Computed values

| compound | system | functional | remark | mean reaction energy per molecule [eV] | reaction energy of putting back the most weakly held molecule [eV] |
|---|---|---|---|---|---|
| a-SiO<sub>2</sub> slab with 4.1 surface OH per nm² | full inhibitor layer of methanesulfonic acid (bound by MeSO3H + OH* → CH3SO3* + H2O), 1.45 nm² periodic slab, molecular surface concentration 3.4 nm⁻² | r2SCAN+rVV10 | this method missed its lab check on layers' densities and losses; one patch of a glass that a learned potential made; the slab has a lower form | -0.19 | -0.11 |
| bare W(110) | full inhibitor layer of chlorotrimethylsilane (bound by SiMe3Cl → SiC3H9* + Cl*), 1.48 nm² cell, 2.0 molecules per nm² | rev-vdW-DF2//r2SCAN+rVV10 | r2SCAN+rVV10 missed its lab check on layers' densities and losses; its electronic state is in doubt | -2.09 | -2.08 |